DFT results

With PBE with spin-orbit coupling, we obtain for TlIrBr₆ (R3̄) an inversion energy at the PBE level (positive for normal, negative for inverted ordering) of -0.07 eV.